Simulation summary

WCl6 (g) + 6 HI (g) = W (s) + 3 I2 (g) + 6 HCl (g) by RPBE//rev-vdW-DF2 (remark: this method missed its lab check, putting depositions too far uphill) => electronic contribution to the reaction energy 0.97 eV, thermodynamic driving force as ΔG of reaction at 200 °C, each gas at 1 bar -0.24 eV, thermodynamic driving force as ΔG of reaction at 300 °C, each gas at 1 bar -0.51 eV, thermodynamic driving force as ΔG of reaction at 400 °C, each gas at 1 bar -0.78 eV
reaction Ni(acac)2(g) → Ni(s) + 9/2 C(s) + 2 CO2(g) + 7/2 CH4(g), acac: acetylacetonate by RPBE//rev-vdW-DF2 (remark: this method missed its lab check, putting depositions too far uphill) => electronic contribution to the reaction energy -3.05 eV, thermodynamic driving force as ΔG of reaction at 200 °C, each gas at 1 bar -6.14 eV, thermodynamic driving force as ΔG of reaction at 300 °C, each gas at 1 bar -6.71 eV, thermodynamic driving force as ΔG of reaction at 400 °C, each gas at 1 bar -7.27 eV
reaction Rh(acac)3(g) + 69/2 O3(g) → Rh(s) + 15 CO2(g) + 69/2 O2(g) + 21/2 H2O(g), acac: acetylacetonate by optB88-vdW//rev-vdW-DF2 (remark: this method missed its lab check, putting depositions too far uphill) => electronic contribution to the reaction energy -117.39 eV, thermodynamic driving force as ΔG of reaction at 200 °C, each gas at 1 bar -133.97 eV, thermodynamic driving force as ΔG of reaction at 300 °C, each gas at 1 bar -137.51 eV, thermodynamic driving force as ΔG of reaction at 400 °C, each gas at 1 bar -140.96 eV
reaction TaH3Cp2(g) + Si2H6(g) → TaSi2(s) + 2 CpH(g) + 7/2 H2(g) by rev-vdW-DF2 (remark: this method missed its lab check, putting depositions too far uphill) => electronic contribution to the reaction energy -0.78 eV, thermodynamic driving force as ΔG of reaction at 200 °C, each gas at 1 bar -2.88 eV, thermodynamic driving force as ΔG of reaction at 300 °C, each gas at 1 bar -3.30 eV, thermodynamic driving force as ΔG of reaction at 400 °C, each gas at 1 bar -3.72 eV
reaction 2 Ni(EtCp)2(g) + SiH2I2(g) → Ni2Si(s) + 4 cyclo[C(CHCH3)CHCHCHCH](g) + 3 H2(g) + I2(g) by r2SCAN+rVV10//rev-vdW-DF2 (remark: this method missed its lab check, putting depositions too far uphill) => electronic contribution to the reaction energy 3.84 eV, thermodynamic driving force as ΔG of reaction at 200 °C, each gas at 1 bar -0.06 eV, thermodynamic driving force as ΔG of reaction at 300 °C, each gas at 1 bar -0.74 eV, thermodynamic driving force as ΔG of reaction at 400 °C, each gas at 1 bar -1.43 eV
reaction HfSi(s) + SiH4(g) → HfSi2(s) + 2 H2(g) by r2SCAN+rVV10//rev-vdW-DF2 (remark: not checked against measurements) => electronic contribution to the reaction energy -0.18 eV, thermodynamic driving force as ΔG of reaction at 200 °C, each gas at 1 bar -0.71 eV, thermodynamic driving force as ΔG of reaction at 300 °C, each gas at 1 bar -0.81 eV, thermodynamic driving force as ΔG of reaction at 400 °C, each gas at 1 bar -0.91 eV
reaction 1/2 [Cu(Me-amd)]2(g) → Cu(s) + CH3NCCH2(g) + HCN(g) + 3/2 H2(g), Me-amd: N,N'-dimethylacetamidinate by RPBE//rev-vdW-DF2 (remark: this method missed its lab check, putting depositions too far uphill) => electronic contribution to the reaction energy 2.56 eV, thermodynamic driving force as ΔG of reaction at 200 °C, each gas at 1 bar -0.11 eV, thermodynamic driving force as ΔG of reaction at 300 °C, each gas at 1 bar -0.56 eV, thermodynamic driving force as ΔG of reaction at 400 °C, each gas at 1 bar -1.02 eV
reaction RuCp2(g) + 5/2 AlH(CH3)2(g) → RuAl(s) + 3/2 Al(CH3)3(g) + 7/2 CH3CCH(g) by RPBE//rev-vdW-DF2 (remark: this method missed its lab check, putting depositions too far uphill) => electronic contribution to the reaction energy 1.77 eV, thermodynamic driving force as ΔG of reaction at 200 °C, each gas at 1 bar 0.38 eV, thermodynamic driving force as ΔG of reaction at 300 °C, each gas at 1 bar 0.07 eV, thermodynamic driving force as ΔG of reaction at 400 °C, each gas at 1 bar -0.24 eV
reaction MoO2(acac)2(g) + 5/6 NH3(g) → Mo(s) + 7/4 Hacac(g) + 5/4 CO(g) + 5/12 N2(g) + 5/4 H2O(g), Hacac: acetylacetone (enol), acac: acetylacetonate by optB88-vdW//rev-vdW-DF2 (remark: this method missed its lab check, putting depositions too far uphill) => electronic contribution to the reaction energy 3.45 eV, thermodynamic driving force as ΔG of reaction at 200 °C, each gas at 1 bar 1.09 eV, thermodynamic driving force as ΔG of reaction at 300 °C, each gas at 1 bar 0.64 eV, thermodynamic driving force as ΔG of reaction at 400 °C, each gas at 1 bar 0.20 eV
the reaction Ni(iPr-amd)2(g) + 5 Al(CH3CH(CH2)CH3)3(g) → NiAl3(s) + 2 Al(CH3CH(CH2)CH3)2(iPr-amd)(g) + 11 CH3C(CH2)CH3(g) + 11/2 H2(g), iPr-amd: N,N'-diisopropylacetamidinate by rev-vdW-DF2 (remark: this method missed its lab check, putting depositions too far uphill) => electronic contribution to the reaction energy 1.55 eV, thermodynamic driving force as ΔG of reaction at 200 °C, each gas at 1 bar -8.60 eV, thermodynamic driving force as ΔG of reaction at 300 °C, each gas at 1 bar -10.39 eV, thermodynamic driving force as ΔG of reaction at 400 °C, each gas at 1 bar -12.19 eV
the reaction Ni(Me-amd)2(g) + Si2H6(g) → NiSi2(s) + 2 CH3NC(CH3)NCH2(g) + 4 H2(g), Me-amd: N,N'-dimethylacetamidinate by r2SCAN+rVV10//rev-vdW-DF2 (remark: this method missed its lab check, putting depositions too far uphill) => electronic contribution to the reaction energy 0.59 eV, thermodynamic driving force as ΔG of reaction at 200 °C, each gas at 1 bar -2.13 eV, thermodynamic driving force as ΔG of reaction at 300 °C, each gas at 1 bar -2.60 eV, thermodynamic driving force as ΔG of reaction at 400 °C, each gas at 1 bar -3.08 eV
reaction Co(Me-amd)2(g) + 4 H2O2(g) → Co(s) + 4 CO2(g) + 4 HCN(g) + 11 H2(g), Me-amd: N,N'-dimethylacetamidinate by optB88-vdW//rev-vdW-DF2 (remark: this method missed its lab check, putting depositions too far uphill) => electronic contribution to the reaction energy -4.07 eV, thermodynamic driving force as ΔG of reaction at 200 °C, each gas at 1 bar -14.94 eV, thermodynamic driving force as ΔG of reaction at 300 °C, each gas at 1 bar -16.68 eV, thermodynamic driving force as ΔG of reaction at 400 °C, each gas at 1 bar -18.45 eV
reaction CoH(PF3)4(g) + 2 SiH3N(CH3)2(g) → CoSi2(cr) + 2 HN(CH3)2(g) + 4 PF3(g) + 5/2 H2(g) by RPBE//rev-vdW-DF2 (remark: this method missed its lab check, putting depositions too far uphill) => electronic contribution to the reaction energy 0.30 eV, thermodynamic driving force as ΔG of reaction at 200 °C, each gas at 1 bar -3.55 eV, thermodynamic driving force as ΔG of reaction at 300 °C, each gas at 1 bar -4.30 eV, thermodynamic driving force as ΔG of reaction at 400 °C, each gas at 1 bar -5.04 eV
reaction Ni(acac)2(g) + 4/3 Al(CH3)3(g) → Ni(s) + 4/3 Al(acac)(CH3)2(g) + 2/3 CH3C(CH2)OH(g) + 7/6 C2H4(g) + 1/3 CO2(g), acac: acetylacetonate by rev-vdW-DF2 (remark: this method missed its lab check, putting depositions too far uphill) => electronic contribution to the reaction energy -1.96 eV, thermodynamic driving force as ΔG of reaction at 200 °C, each gas at 1 bar -2.73 eV, thermodynamic driving force as ΔG of reaction at 300 °C, each gas at 1 bar -2.88 eV, thermodynamic driving force as ΔG of reaction at 400 °C, each gas at 1 bar -3.03 eV
reaction Ti(CH3)2Cp2(g) + 16 H2(g) → Ti(s) + 12 CH4(g) by rev-vdW-DF2 (remark: this method missed its lab check, putting depositions too far uphill) => electronic contribution to the reaction energy -11.45 eV, thermodynamic driving force as ΔG of reaction at 200 °C, each gas at 1 bar -6.86 eV, thermodynamic driving force as ΔG of reaction at 300 °C, each gas at 1 bar -6.40 eV, thermodynamic driving force as ΔG of reaction at 400 °C, each gas at 1 bar -5.89 eV
reaction Zr(CH3O)(MeCp)2(CH3)(g) + 2 SiH3N(CH3)2(g) → ZrSi2(s) + MeCpH(g) + cyclo[C(CH2)CHCHCHCH](g) + 2 CH3NCH2(g) + 1/2 C2H4(g) + HCHO(g) + 5 H2(g), MeCpH: 1-methylcyclopentadiene by rev-vdW-DF2 (remark: this method missed its lab check, putting depositions too far uphill) => electronic contribution to the reaction energy 7.18 eV, thermodynamic driving force as ΔG of reaction at 200 °C, each gas at 1 bar 1.60 eV, thermodynamic driving force as ΔG of reaction at 300 °C, each gas at 1 bar 0.62 eV, thermodynamic driving force as ΔG of reaction at 400 °C, each gas at 1 bar -0.36 eV
reaction consuming 5 TiCl4(g) and 13 SiH3CH3(g) and releasing 10 SiCl2(g), 13 H2(g) and 13 CH4(g) per Ti5Si3(s) formed by r2SCAN+rVV10//rev-vdW-DF2 (remark: this method missed its lab check, putting depositions too far uphill) => electronic contribution to the reaction energy 15.53 eV, thermodynamic driving force as ΔG of reaction at 200 °C, each gas at 1 bar 4.99 eV, thermodynamic driving force as ΔG of reaction at 300 °C, each gas at 1 bar 2.87 eV, thermodynamic driving force as ΔG of reaction at 400 °C, each gas at 1 bar 0.74 eV
reaction 116/5 Ti5Si3(s) + Ti(CH3CH(CH3)O)4(g) → 87/5 Ti5Si4(s) + 14 TiH2(s) + 12 TiC(s) + 4 TiO(s) by rev-vdW-DF2 (remark: this method missed its lab check, putting depositions too far uphill) => electronic contribution to the reaction energy -30.49 eV, thermodynamic driving force as ΔG of reaction at 200 °C, each gas at 1 bar -29.00 eV, thermodynamic driving force as ΔG of reaction at 300 °C, each gas at 1 bar -28.20 eV, thermodynamic driving force as ΔG of reaction at 400 °C, each gas at 1 bar -27.38 eV
the reaction Ni(iPr-amd)2(g) + AlI3(g) → NiAl(s) + HiPr-amd(g) + CH3CHCH2(g) + 2/3 CH3CCH(g) + CH3CN(g) + HCN(g) + 5/3 H2(g) + 3/2 I2(g), HiPr-amd: N,N'-diisopropylacetamidine, iPr-amd: N,N'-diisopropylacetamidinate by optB88-vdW//rev-vdW-DF2 (remark: this method missed its lab check, putting depositions too far uphill) => electronic contribution to the reaction energy 5.91 eV, thermodynamic driving force as ΔG of reaction at 200 °C, each gas at 1 bar 0.84 eV, thermodynamic driving force as ΔG of reaction at 300 °C, each gas at 1 bar -0.07 eV, thermodynamic driving force as ΔG of reaction at 400 °C, each gas at 1 bar -0.97 eV
deposition of MoSi2(s) from MoBr4(g) and 12 SiH2Cl2(g), releasing 8 SiHCl3(g), 2 SiBr2(g) and 8 H2(g) by r2SCAN+rVV10//rev-vdW-DF2 (remark: this method missed its lab check, putting depositions too far uphill) => electronic contribution to the reaction energy -0.83 eV, thermodynamic driving force as ΔG of reaction at 200 °C, each gas at 1 bar -3.34 eV, thermodynamic driving force as ΔG of reaction at 300 °C, each gas at 1 bar -3.78 eV, thermodynamic driving force as ΔG of reaction at 400 °C, each gas at 1 bar -4.24 eV
the reaction 21/4 ZrSi2(s) + ZrCpCl3(g) → 11/2 ZrSi(s) + 5 SiC(s) + 3/4 ZrCl4(g) + 5/2 H2(g) by rev-vdW-DF2 (remark: this method missed its lab check, putting depositions too far uphill) => electronic contribution to the reaction energy -2.06 eV, thermodynamic driving force as ΔG of reaction at 200 °C, each gas at 1 bar -3.41 eV, thermodynamic driving force as ΔG of reaction at 300 °C, each gas at 1 bar -3.58 eV, thermodynamic driving force as ΔG of reaction at 400 °C, each gas at 1 bar -3.75 eV
reaction Ni(CH2CHCH2)2(g) + 2 SiH2I2(g) → NiSi(s) + SiI4(g) + 2 C2H4(g) + C2H2(g) + 2 H2(g) by RPBE//rev-vdW-DF2 (remark: this method missed its lab check, putting depositions too far uphill) => electronic contribution to the reaction energy 0.82 eV, thermodynamic driving force as ΔG of reaction at 200 °C, each gas at 1 bar -1.17 eV, thermodynamic driving force as ΔG of reaction at 300 °C, each gas at 1 bar -1.55 eV, thermodynamic driving force as ΔG of reaction at 400 °C, each gas at 1 bar -1.92 eV
reaction PtF6(g) + 3 chd(g) → Pt(s) + 3 C6H6(g) + 6 HF(g), chd: 1,3-cyclohexadiene by rev-vdW-DF2 (remark: this method missed its lab check, putting depositions too far uphill) => electronic contribution to the reaction energy -9.14 eV, thermodynamic driving force as ΔG of reaction at 200 °C, each gas at 1 bar -12.48 eV, thermodynamic driving force as ΔG of reaction at 300 °C, each gas at 1 bar -13.13 eV, thermodynamic driving force as ΔG of reaction at 400 °C, each gas at 1 bar -13.78 eV
formation of solid Ti5Si4 via 5 Ti(C6H6)2(g) + 2 Si2Cl6(g) + 6 H2(g) → Ti5Si4(s) + 10 C6H6(g) + 12 HCl(g) by RPBE//rev-vdW-DF2 (remark: this method missed its lab check, putting depositions too far uphill) => electronic contribution to the reaction energy -1.14 eV, thermodynamic driving force as ΔG of reaction at 200 °C, each gas at 1 bar -7.22 eV, thermodynamic driving force as ΔG of reaction at 300 °C, each gas at 1 bar -8.49 eV, thermodynamic driving force as ΔG of reaction at 400 °C, each gas at 1 bar -9.74 eV
reaction Sc(MeCp)3(g) + SiH4(g) → ScSi(s) + 3 cyclo[C(CH2)CHCHCHCH](g) + 7/2 H2(g) by RPBE//rev-vdW-DF2 (remark: this method missed its lab check, putting depositions too far uphill) => electronic contribution to the reaction energy 4.46 eV, thermodynamic driving force as ΔG of reaction at 200 °C, each gas at 1 bar 1.00 eV, thermodynamic driving force as ΔG of reaction at 300 °C, each gas at 1 bar 0.40 eV, thermodynamic driving force as ΔG of reaction at 400 °C, each gas at 1 bar -0.21 eV
the reaction 5/2 AlH3(N(CH3)3)(g) + 1/4 [CuCl]4(g) → CuAl2(s) + 1/2 AlHCl2(g) + 5/2 N(CH3)3(g) + 7/2 H2(g) by r2SCAN+rVV10//rev-vdW-DF2 (remark: this method missed its lab check, putting depositions too far uphill) => electronic contribution to the reaction energy -1.46 eV, thermodynamic driving force as ΔG of reaction at 200 °C, each gas at 1 bar -3.74 eV, thermodynamic driving force as ΔG of reaction at 300 °C, each gas at 1 bar -4.17 eV, thermodynamic driving force as ΔG of reaction at 400 °C, each gas at 1 bar -4.62 eV
reaction Ru(cymene)(chd)(g) + 2/3 O3(g) → Ru(s) + cyclo[C(C(CH2)(CH3))CHCHC(CH3)CHCH](g) + C6H6(g) + 2 H2O(g), chd: 1,3-cyclohexadiene, cymene: p-cymene by RPBE//rev-vdW-DF2 (remark: this method missed its lab check, putting depositions too far uphill) => electronic contribution to the reaction energy -5.80 eV, thermodynamic driving force as ΔG of reaction at 200 °C, each gas at 1 bar -7.76 eV, thermodynamic driving force as ΔG of reaction at 300 °C, each gas at 1 bar -8.15 eV, thermodynamic driving force as ΔG of reaction at 400 °C, each gas at 1 bar -8.53 eV
reaction 7 AlH3(N(CH3)3)(g) + 4 Ti(CH3)Cl3(g) → Al3Ti(s) + 3 TiCl4(g) + 4 AlH2(CH3)(g) + 7 N(CH3)3(g) + 13/2 H2(g) by r2SCAN+rVV10//rev-vdW-DF2 (remark: this method missed its lab check, putting depositions too far uphill) => electronic contribution to the reaction energy 2.94 eV, thermodynamic driving force as ΔG of reaction at 200 °C, each gas at 1 bar -3.41 eV, thermodynamic driving force as ΔG of reaction at 300 °C, each gas at 1 bar -4.62 eV, thermodynamic driving force as ΔG of reaction at 400 °C, each gas at 1 bar -5.83 eV
the reaction Hf(N(CH3)2)4(g) + 4 SiH2I2(g) → HfSi2(s) + 2 SiI4(g) + 4 CH3NCH2(g) + 6 H2(g) by optB88-vdW//rev-vdW-DF2 (remark: this method missed its lab check, putting depositions too far uphill) => electronic contribution to the reaction energy 5.00 eV, thermodynamic driving force as ΔG of reaction at 200 °C, each gas at 1 bar 0.30 eV, thermodynamic driving force as ΔG of reaction at 300 °C, each gas at 1 bar -0.52 eV, thermodynamic driving force as ΔG of reaction at 400 °C, each gas at 1 bar -1.35 eV
the reaction Ti(CH3)2Cp2(g) + 6 SiH2I2(g) → TiSi2(s) + 6 C2H4(g) + 4 SiI2(g) + 4 HI(g) by optB88-vdW//rev-vdW-DF2 (remark: this method missed its lab check, putting depositions too far uphill) => electronic contribution to the reaction energy 8.62 eV, thermodynamic driving force as ΔG of reaction at 200 °C, each gas at 1 bar 3.50 eV, thermodynamic driving force as ΔG of reaction at 300 °C, each gas at 1 bar 2.43 eV, thermodynamic driving force as ΔG of reaction at 400 °C, each gas at 1 bar 1.38 eV
the reaction Mo(CO)6(g) + NH3(g) → MoN(s) + 6 CO(g) + 3/2 H2(g) by r2SCAN+rVV10//rev-vdW-DF2 (remark: this method missed its lab check, putting depositions too far uphill) => electronic contribution to the reaction energy 5.08 eV, thermodynamic driving force as ΔG of reaction at 200 °C, each gas at 1 bar 0.90 eV, thermodynamic driving force as ΔG of reaction at 300 °C, each gas at 1 bar 0.16 eV, thermodynamic driving force as ΔG of reaction at 400 °C, each gas at 1 bar -0.57 eV
the reaction Hf(CH3)2Cp2(g) + 4 SiH3Cl(g) → HfSi(s) + 2 SiCl2(g) + 6 C2H4(g) + SiH4(g) by RPBE//rev-vdW-DF2 (remark: this method missed its lab check, putting depositions too far uphill) => electronic contribution to the reaction energy 2.88 eV, thermodynamic driving force as ΔG of reaction at 200 °C, each gas at 1 bar 0.04 eV, thermodynamic driving force as ΔG of reaction at 300 °C, each gas at 1 bar -0.60 eV, thermodynamic driving force as ΔG of reaction at 400 °C, each gas at 1 bar -1.22 eV